Calculated properties

According to HSE06 (partly with r2SCAN force constants) + T-matrix and Boltzmann transport, vanadium at a substitutional site in cubic carbon [No. 227] (charge -1, 2 unpaired electrons, no free-carrier scattering) (remark: the same calculation in r2SCAN missed its lab check on dopants that give free carriers; leaves out scattering by the defect's spin or reorientation; from a small supercell, whose images affect the defect strongly) has a n_defect for a 10% reduction in κ_L at 300 K of 1.3e+18 cm⁻³ and a n_defect for a 50% reduction in κ_L at 300 K of 1.9e+19 cm⁻³.

At the PBEsol (partly with r2SCAN force constants) + T-matrix and Boltzmann transport level, Co on Ga's site in zinc-blende GaP [F-43m] (charge -1, 3 unpaired electrons, no free-carrier scattering) (remark: the same calculation in r2SCAN missed its lab check on dopants that give free carriers; the defect's scattering is probably a little low; leaves out scattering by the defect's spin or reorientation; the change in the bonds probably reaches beyond the atoms calculated) shows a n_defect for a 10% reduction in κ_L at 300 K of 3.9e+19 cm⁻³ and a n_defect for a 50% reduction in κ_L at 300 K of 6.3e+20 cm⁻³.

According to HSE06 (partly with r2SCAN force constants) + T-matrix and Boltzmann transport, a substitutional Ag impurity at the Si site in 3C-silicon carbide [No. 216] (neutral, 3 unpaired electrons) (remark: the same calculation in r2SCAN missed its lab check; leaves out scattering by the defect's spin or reorientation; may not be converged in the phonon mesh; from a small supercell, whose images affect the defect strongly) has a n_defect for a 10% reduction in κ_L at 300 K of 2.2e+18 cm⁻³ and a n_defect for a 50% reduction in κ_L at 300 K of 5.1e+19 cm⁻³.

At the HSE06 (partly with r2SCAN force constants) + T-matrix and Boltzmann transport level, Y on Al's site in wurtzite AlN [P63mc] (neutral, averaged over directions) (remark: the same calculation in r2SCAN missed its lab check) shows a n_defect for a 10% reduction in κ_L at 300 K of 2.4e+18 cm⁻³ and a n_defect for a 50% reduction in κ_L at 300 K of 5.2e+19 cm⁻³.

At the HSE06 (partly with r2SCAN force constants) + T-matrix and Boltzmann transport level, O on Si's site in diamond cubic Si [Fd-3m] (charge -1, 1 unpaired electron, O relaxed off the site, like an interstitial beside a vacancy, no free-carrier scattering) (remark: the same calculation in r2SCAN missed its lab check on dopants that give free carriers; leaves out scattering by the defect's spin or reorientation; from a small supercell, whose images affect the defect strongly) shows a n_defect for a 10% reduction in κ_L at 300 K of 2.7e+18 cm⁻³ and a n_defect for a 50% reduction in κ_L at 300 K of 4.9e+19 cm⁻³.

According to HSE06 (partly with r2SCAN force constants) + T-matrix and Boltzmann transport, a Zn interstitial defect in periclase (magnesium oxide) (charge +2, no free-carrier scattering) (remark: the same calculation in r2SCAN missed its lab check on dopants that give free carriers; the defect's scattering is probably a little low) has a n_defect for a 10% reduction in κ_L at 300 K of 9.6e+18 cm⁻³ and a n_defect for a 50% reduction in κ_L at 300 K of 1.5e+20 cm⁻³.

According to r2SCAN + T-matrix and Boltzmann transport, a substitutional Ni impurity at the Al site in sapphire (alumina) (charge +1, no free-carrier scattering, averaged over directions) (remark: this method missed its lab check on dopants that give free carriers; the defect's scattering is probably a little low) has a n_defect for a 10% reduction in κ_L at 300 K of 1.1e+20 cm⁻³.

According to HSE06 (partly with r2SCAN force constants) + T-matrix and Boltzmann transport, a Cu interstitial defect in alpha-germanium (charge +1, no free-carrier scattering) (remark: the same calculation in r2SCAN missed its lab check on dopants that give free carriers; rough, as an atom is too loosely held to be harmonic; rough, as it relaxed to another structure than r2SCAN's; that move may be an artifact of one k-point) has a n_defect for a 10% reduction in κ_L at 300 K of 6e+18 cm⁻³ and a n_defect for a 50% reduction in κ_L at 300 K of 1.6e+20 cm⁻³.

According to r2SCAN + T-matrix and Boltzmann transport, a substitutional C impurity at the As site in cubic aluminum arsenide (charge -1, no free-carrier scattering) (remark: this method missed its lab check on dopants that give free carriers; the defect's scattering is probably a little low) has a n_defect for a 10% reduction in κ_L at 300 K of 5.4e+18 cm⁻³ and a n_defect for a 50% reduction in κ_L at 300 K of 8.4e+19 cm⁻³.

At the HSE06 (partly with r2SCAN force constants) + T-matrix and Boltzmann transport level, a substitutional Sn impurity at the As site in zinc-blende gallium arsenide (charge -1, no free-carrier scattering) (remark: the same calculation in r2SCAN missed its lab check on dopants that give free carriers; the defect's scattering is probably a little low) shows a n_defect for a 10% reduction in κ_L at 300 K of 2.2e+19 cm⁻³ and a n_defect for a 50% reduction in κ_L at 300 K of 4.5e+20 cm⁻³.

At the HSE06 (partly with r2SCAN force constants) + T-matrix and Boltzmann transport level, a vacancy on the In sublattice of bixbyite indium oxide [No. 206] (C2-symmetric In site, charge -3, no free-carrier scattering) (remark: the same calculation in r2SCAN missed its lab check on dopants that give free carriers; the defect's scattering is probably a little low; the change in the bonds probably reaches beyond the atoms calculated; a lower structure may have been missed; this charge state may not be the stable one) shows a n_defect for a 10% reduction in κ_L at 300 K of 3.3e+19 cm⁻³ and a n_defect for a 50% reduction in κ_L at 300 K of 5.4e+20 cm⁻³.

At the PBEsol (partly with r2SCAN force constants) + T-matrix and Boltzmann transport level, Si on In's site in ZnInGaO4 [R3m] (ordered model, charge +1, no free-carrier scattering, averaged over directions) (remark: the same calculation in r2SCAN missed its lab check on dopants that give free carriers; the defect's scattering is probably a little low; the real, disordered material conducts heat much less well) shows a n_defect for a 10% reduction in κ_L at 300 K of 8.4e+19 cm⁻³.

According to PBEsol (partly with r2SCAN force constants) + T-matrix and Boltzmann transport, a substitutional Mn impurity at the Ge site in zinc-blende GeSi [No. 216] (ordered model, neutral, 3 unpaired electrons) (remark: the same calculation in r2SCAN missed its lab check; leaves out scattering by the defect's spin or reorientation; rough, as its electronic state depends on the k-points; the real, disordered material conducts heat much less well) has a n_defect for a 10% reduction in κ_L at 300 K of 5.6e+17 cm⁻³ and a n_defect for a 50% reduction in κ_L at 300 K of 1.5e+19 cm⁻³.

At the HSE06 (partly with r2SCAN force constants) + T-matrix and Boltzmann transport level, a substitutional Fe impurity at the Hf site in monoclinic hafnium oxide (charge -1, 5 unpaired electrons, no free-carrier scattering, averaged over directions) (remark: the same calculation in r2SCAN missed its lab check on dopants that give free carriers; the defect's scattering is probably a little low; leaves out scattering by the defect's spin or reorientation; the host's anharmonic force constants fit less well than usual) shows a n_defect for a 10% reduction in κ_L at 300 K of 7.7e+19 cm⁻³.

At the r2SCAN + T-matrix and Boltzmann transport level, a substitutional Mg impurity at the In site in zinc-blende indium arsenide [No. 216] (charge -1, no free-carrier scattering) (remark: this method missed its lab check on dopants that give free carriers; the defect's scattering is probably a little low; the change in the bonds probably reaches beyond the atoms calculated; the host's gap nearly or wholly closes in this functional) shows a n_defect for a 10% reduction in κ_L at 300 K of 2.4e+19 cm⁻³ and a n_defect for a 50% reduction in κ_L at 300 K of 3.7e+20 cm⁻³.

According to PBEsol (partly with r2SCAN force constants) + T-matrix and Boltzmann transport, a substitutional O impurity at the Sb site in cubic aluminum antimonide (charge -1, O relaxed off the site, no free-carrier scattering) (remark: the same calculation in r2SCAN missed its lab check on dopants that give free carriers; the defect's scattering is probably a little low) has a n_defect for a 10% reduction in κ_L at 300 K of 2e+18 cm⁻³ and a n_defect for a 50% reduction in κ_L at 300 K of 2.7e+19 cm⁻³.

At the PBEsol (partly with r2SCAN force constants) + T-matrix and Boltzmann transport level, a substitutional Hf impurity at the Ge site in rutile germanium dioxide [No. 136] (neutral, averaged over directions) (remark: the same calculation in r2SCAN missed its lab check) shows a n_defect for a 10% reduction in κ_L at 300 K of 2.3e+19 cm⁻³ and a n_defect for a 50% reduction in κ_L at 300 K of 3.7e+20 cm⁻³.

At the HSE06 (partly with r2SCAN force constants) + T-matrix and Boltzmann transport level, a substitutional P impurity at the Ga site in wurtzite gallium nitride (charge +2, no free-carrier scattering, averaged over directions) (remark: the same calculation in r2SCAN missed its lab check on dopants that give free carriers; the defect's scattering is probably a little low) shows a n_defect for a 10% reduction in κ_L at 300 K of 9.8e+18 cm⁻³ and a n_defect for a 50% reduction in κ_L at 300 K of 2.4e+20 cm⁻³.

At the HSE06 (partly with r2SCAN force constants) + T-matrix and Boltzmann transport level, Zr on Ga's site in alpha-Ga2O3 [R-3c] (charge +1, no free-carrier scattering, averaged over directions) (remark: the same calculation in r2SCAN missed its lab check on dopants that give free carriers; the defect's scattering is probably a little low) shows a n_defect for a 10% reduction in κ_L at 300 K of 1.8e+20 cm⁻³.

At the r2SCAN + T-matrix and Boltzmann transport level, a vacancy on Zn's site in wurtzite ZnO [P63mc] (charge -2, no free-carrier scattering, averaged over directions) (remark: this method missed its lab check on dopants that give free carriers; the defect's scattering is probably a little low; a lower structure may have been missed; this charge state may not be the stable one; rough, as an atom is too loosely held to be harmonic) shows a n_defect for a 10% reduction in κ_L at 300 K of 6.1e+18 cm⁻³ and a n_defect for a 50% reduction in κ_L at 300 K of 8.5e+19 cm⁻³.

At the r2SCAN + T-matrix and Boltzmann transport level, a substitutional O impurity at the N site in cubic boron nitride [No. 216] (charge +1, no free-carrier scattering) (remark: this method missed its lab check on dopants that give free carriers; the defect's scattering is probably a little low) shows a n_defect for a 10% reduction in κ_L at 300 K of 3.4e+19 cm⁻³ and a n_defect for a 50% reduction in κ_L at 300 K of 7.1e+20 cm⁻³.